Computed values

## orthorhombic Ag₂HgSI₂ in Cmc2₁, No. 36
r2SCAN with spin-orbit coupling results
r2SCAN Rashba coefficient αR at the CBM: 0.05 eV Å
single-axis share of the spin texture at the conduction band minimum in r²SCAN: 91 %
overall single-axis fraction of the CBM spin texture (r2SCAN): 91 %
valence-band-edge valley splitting calculated with r²SCAN: 0.000 meV

## orthorhombic LiInS₂ in Pmc2₁, No. 26
r2SCAN with spin-orbit coupling results
r2SCAN Rashba coefficient αR at the CBM: 0.00 eV Å
valence-band-edge valley splitting calculated with r²SCAN: 0.000 meV